Within r2SCAN+rVV10, Ba<sub>6</sub>S<sub>5</sub>Te in C2/m, no. 12 is found to have a calculated smallest direct gap of 2.379 eV.